Simulation summary

Q: What does HSE give for a substitutional Cu impurity at the B site in cubic BN (boron nitride) (space group F-43m) (charge -1, spin 1/2, about Cs symmetry, nucleus: B with 4 N at 1.51 to 1.59 Å, 2.58 Å from the atom with the most spin, mean of 2 alike, the lower in isotropic coupling's size of 2 such) (remark: in a test radical the isotropic part was over 25% off the all-electron value)?
A: The principal ¹¹B hyperfine value (smallest in size) is -0.93 MHz, the principal ¹¹B hyperfine value (middle in size) is -3.54 MHz, the principal ¹¹B hyperfine value (largest in size) is -4.35 MHz and the core-polarization part of the isotropic ¹¹B hyperfine coupling is 0.32 MHz.